DFT results

At the rVV10 level, triclinic C22H12N2O2S (P-1) (remark: doubtful) shows a reciprocal of the direction-averaged inverse hole effective mass of 6.104 m0.

At the M11 level, orthorhombic gallium aluminum arsenide (Ga2AlAs3) (C222) shows a computed bandgap of 5.52 eV.

According to MS-B86bl, tetragonal intermetallic MnCo2In3 (P4/mmm) has a net magnetization of 0.78 μ_B/atom.

At the HSE06 hybrid DFT level, hexagonal Sb3Se4 (P6_3/m) shows a ΔH_f of -0.03 eV/atom.